| Formula | Case | Method | Remark | Result |
|---|---|---|---|---|
| the reaction C2H2* → CHC* + H* on Ru/Si-terminated CsCl-type RuSi(110) | - | r2SCAN+rVV10//rev-vdW-DF2 | not checked against measurements | ΔEr (each adsorbed species calculated separately) 0.42 eV |
| the reaction CH3C(O)2CHC(CH)O* + O* → CH3C(O)2CC(CH)O* + OH* on Ru(10-15) | - | optB88-vdW//rev-vdW-DF2 | not checked against measurements | ΔEr (each adsorbed species calculated separately) 0.13 eV |
| CH₃C(CH₃)NH* dissociation to CH₃C(CH₃)N* + H* at the (110) surface of tungsten | - | r2SCAN+rVV10//rev-vdW-DF2 | not checked against measurements | ΔEr (each adsorbed species calculated separately) -1.19 eV |
| MoH₂* → MoH* + H* on the Si-terminated Mo₅Si₃(110) surface | - | r2SCAN+rVV10//rev-vdW-DF2 | this method puts whole depositions too far uphill | ΔEr (each adsorbed species calculated separately) -0.09 eV |
| CH₃CH₂CH₂* dissociation to CH₃CH₂CH* + H* at the (111) surface of rhodium | - | rev-vdW-DF2 | not checked against measurements | ΔEr (each adsorbed species calculated separately) -0.40 eV |
| amorphous HfO₂ with 6.7 OH/nm² | reaction C4H10N* + H2O → BuNH2 + OH* at a full inhibitor layer of butylamine (bound by BuNH2 + OH* → C4H10N* + H2O; 4.2 per nm²), 1.19 nm² of surface per supercell | rev-vdW-DF2//r2SCAN+rVV10 | r2SCAN+rVV10 missed its lab check on layers' densities and losses; one patch of a glass that a learned potential made | adsorbed-product state energy with respect to the isolated reactants -0.68 eV; ΔE, separated reactants → separated products -0.15 eV; energy of desorption of the volatile product 0.53 eV |
| Ir(111) + 8.8 O nm⁻² (terrace) | etch step *IrO + *O → IrO2(g) (the Ir is an adatom, and takes O from the terrace), periodic surface cell, 1.02 nm² in area | r2SCAN+rVV10 | not checked against measurements; a structure isn't fully relaxed | ΔE_rxn (to adsorbed products) -0.95 eV |
| TiN(111), with a full layer of O in the places of the next N, and H on one O in three | reaction O-H* + MoCp2H2 → O-MoH(C5H5)2* + H2 (MoCp2H2 = bis(cyclopentadienyl)dihydridomolybdenum), 0.93 nm² cell | rev-vdW-DF2//r2SCAN+rVV10 | not checked against measurements | ΔE, separated reactants → separated products 0.74 eV |
| hydroxylated alpha-Al₂O₃ (0001) surface with 15.3 bridging OH groups per square nanometre | reaction O-H* + O-Mg(C5H5)* → (O)2Mg* + CpH (later ligand exchange; following O-H* + MgCp2 → O-Mg(C5H5)* + CpH; the grafted Mg is bonded to one O and two OH of the surface), slab model with a 1.37 nm² lateral cell | ωB97M-V//r2SCAN+rVV10 | not checked against measurements | reaction energy to the separated products 1.65 eV; reaction energy with products still adsorbed 0.74 eV; energy required to desorb the gaseous product 0.91 eV |
| Ge(100)-(2×1), with one H on each dimer atom | reaction Ge-H* + SiMe3(NMe2) → Ge-SiMe3* + HNMe2 (SiMe3(NMe2) = (dimethylamino)trimethylsilane), 1.28 nm² cell | rev-vdW-DF2//r2SCAN+rVV10 | not checked against measurements | adsorbed-product state energy with respect to the isolated reactants -0.42 eV; ΔE, separated reactants → separated products -0.13 eV; energy of desorption of the volatile product 0.29 eV |
| β-Si₃N₄(0001) slab carrying 6.0 OH and 6.0 NH surface groups per nm² | reaction O-H* + Mo(cht)(CO)3 → O-Mo(CO)3(cht·H)* (Mo(cht)(CO)3 = tricarbonyl(cycloheptatriene)molybdenum), 1.50 nm² of surface per supercell | r2SCAN+rVV10 | not checked against measurements; the slab has a lower form | adsorbed-product state energy with respect to the isolated reactants -0.54 eV |
| H-passivated Si₀.₂₅Ge₀.₇₅(001)-(2×1) strained to the Si lattice constant (−3.0%) | reaction H* + H* → H2(g) (recombinative desorption) at the two atoms of one dimer (Si-H and Si-H), slab model with a 2.36 nm² lateral cell | RPBE//r2SCAN+rVV10 | not checked against measurements; one random arrangement of the alloy | reaction energy to the separated products 1.70 eV; reaction energy with products still adsorbed 1.72 eV; energy required to desorb the gaseous product -0.01 eV |
| otherwise clean Ge(001)-2×1 with one C atom as the first atom's dimer partner | reaction H* + H* → H2(g) (recombinative desorption) at neighbouring atoms of two dimers in one row (Ge-H and Ge-H), slab model with a 2.56 nm² lateral cell | r2SCAN+rVV10 | not checked against measurements | reaction energy to the separated products 0.89 eV |
| surface dissociation step SiHCl₂* + * → SiHCl* + Cl* on Co/Si-terminated CoSi₂(110) | - | r2SCAN+rVV10//rev-vdW-DF2 | not checked against measurements | ΔEr (each adsorbed species calculated separately) -0.05 eV |
| hydrogenated a-C containing 36 atom % H (C₉₆H₅₄ supercell) | reaction C=C + H2O → C(OH)-CH of one molecule with one C=C bond, on average for 3 bonds taken as representative | r2SCAN+rVV10 | this method missed its lab check on reaction energies; the glass is a bond-switching model | reaction energy relative to the gas-phase molecule and the pristine glass (negative = exothermic) 0.57 eV |
| reaction Mo(N(CH3)2)4* + H* → Mo(N(CH3)2)3* + HN(CH3)2* on Mo/N-terminated β-Mo2N(001) | - | r2SCAN+rVV10//rev-vdW-DF2 | this method puts whole depositions too far uphill; may include the slab's own magnetism | ΔEr (each adsorbed species calculated separately) -1.07 eV |
| 6-fold site of α-AlF₃(01-12) | ligand transfer F* + Si(CH3)4 → CH3* + SiF(CH3)3, which hands CH3 to a top Al atom (originally bonded to 6 F), periodic surface cell, 1.92 nm² in area | RPBE//r2SCAN+rVV10 | not checked against measurements; the product has a lower form | E_rxn, isolated reactants to isolated products 2.09 eV; E_des(product) 0.39 eV |
| the reaction Al(C2H5)3* → Al(C2H5)2* + C2H5* on Al-terminated RuAl(100) | - | r2SCAN+rVV10//rev-vdW-DF2 | this method puts whole depositions too far uphill | ΔEr (each adsorbed species calculated separately) 0.48 eV |
| hydroxylated m-ZrO₂(-111) surface (4.5 bridging OH/nm²) | reaction O-H* + MoO2Cl2 → O-MoO2Cl* + HCl at a full inhibitor layer of trimethoxy(propyl)silane (bound by Si(nPr)(OMe)3 + H* → SiC5H13O2* + CH4O; 2.3 per nm²), 1.33 nm² of surface per supercell | ωB97M-V//r2SCAN+rVV10 | not checked against measurements; other bonds change too | adsorbed-product state energy with respect to the isolated reactants 0.44 eV; ΔE, separated reactants → separated products -0.36 eV |
| *Ir(CH₂CHCH₂)₂ + *H → *Ir(CH₂CHCH₂) + *CH₃CHCH₂ on the mixed Al/Ir-terminated IrAl(110) surface | - | optB88-vdW//rev-vdW-DF2 | this method puts whole depositions too far uphill; a bond is so stretched that an adsorbate may be little more than its pieces | ΔEr (each adsorbed species calculated separately) -0.21 eV |
| C54-TiSi₂(111), Si-terminated: cyclo[CCHCHCHCHCH]* → cyclo[CCCHCHCHCH]* + H* | - | rev-vdW-DF2 | not checked against measurements | ΔEr (each adsorbed species calculated separately) -0.10 eV |
| decomposition PF₂* → PF* + F* over Si-terminated IrSi(011), indexed with b < a < c | - | RPBE//rev-vdW-DF2 | not checked against measurements | ΔEr (each adsorbed species calculated separately) -0.95 eV |
| CH₃OH* → CH₂OH* + H* on the Al-terminated Al₃Ti(110) surface | - | r2SCAN+rVV10//rev-vdW-DF2 | not checked against measurements | ΔEr (each adsorbed species calculated separately) 0.36 eV |
| the reaction Al(CH3CH(CH2)CH3)I* → AlI* + CH3CH(CH2)CH3* on Al-terminated θ-CuAl2(001) | - | optB88-vdW//rev-vdW-DF2 | this method puts whole depositions too far uphill | ΔEr (each adsorbed species calculated separately) 0.31 eV |
| bare Mo(110) | reaction MoO2Cl2 → MoO2Cl* + Cl* at a full inhibitor layer of (dimethylamino)trimethylsilane (bound by SiMe3(NMe2) → SiC5H14N* + ½ H2; 2.0 per nm²), less one molecule per cell,, 1.54 nm² cell | rev-vdW-DF2//r2SCAN+rVV10 | not checked against measurements | adsorbed-product state energy with respect to the isolated reactants -4.91 eV |
| a-Si₂N₂O surface with 1.7 NH₂ nm⁻², 3.4 OH nm⁻² and 3.4 NH nm⁻² | reaction O-H* + SiHCl3 → O-SiHCl2* + HCl, 1.18 nm² of surface per supercell | r2SCAN+rVV10 | not checked against measurements; its edge-sharing tetrahedra may be unusually reactive; one patch of a glass that a learned potential made; the slab has a lower form | ΔE, separated reactants → separated products -0.56 eV |
| Si(001)-2×1:H (otherwise fully H-covered) at −3.0% in-plane strain | reaction Cl* + H* → HCl(g) (recombinative desorption) at the two atoms of one dimer (Si-Cl and Si-H), slab model with a 2.22 nm² lateral cell | ωB97M-V//r2SCAN+rVV10 with a CCSD(T) cluster correction | not checked against measurements | reaction energy to the separated products 3.05 eV; reaction energy with products still adsorbed 2.79 eV; energy required to desorb the gaseous product 0.27 eV |
| reaction C6H6* → cyclo[CCHCHCHCHCH]* + H* on Si-terminated tetragonal MoSi2(112) | - | RPBE//rev-vdW-DF2 | not checked against measurements | ΔEr (each adsorbed species calculated separately) -0.83 eV |
| otherwise unpassivated Si(001)-(2×1) with Ge in the topmost layer | reaction In(CH3)2* → InCH3* + CH3* (decomposition of an adsorbed fragment; the group's CH3 moves to a surface Ge atom that is three or more bonds from its site, and its In atom bonds to a surface Ge atom that is two bonds from its site) at the two atoms of one dimer (Ge-In(CH3)2 and Ge-CH3), slab model with a 2.36 nm² lateral cell | r2SCAN+rVV10 | not checked against measurements | ΔEr to the product at the lowest-energy site found -0.92 eV |
| *H₂O + *I → *HI + *OH on the mixed Ni/Si-terminated NiSi(111) surface | - | r2SCAN+rVV10//rev-vdW-DF2 | not checked against measurements | ΔEr (each adsorbed species calculated separately) 0.63 eV |
| bare Pt(111) slab | reaction [C4H9S]* + Ru(tmm)(CO)3 → [C4H9S]Ru(tmm)(CO)2* + CO (Ru(tmm)(CO)3 = tricarbonyl(trimethylenemethane)ruthenium) at a full inhibitor layer of butanethiol (bound by BuSH → C4H9S* + ½ H2; 5.4 per nm²), less one molecule per cell,, 1.67 nm² of surface per supercell | rev-vdW-DF2//r2SCAN+rVV10 | not checked against measurements | ΔE, separated reactants → separated products 2.05 eV |
| the reaction Ni(Me-amd)* → Ni(CH3NC(CH3)NCH2)* + H* on Ni(111) | Me-amd: N,N'-dimethylacetamidinate | RPBE//rev-vdW-DF2 | this method puts whole depositions too far uphill | ΔEr (each adsorbed species calculated separately) -0.23 eV |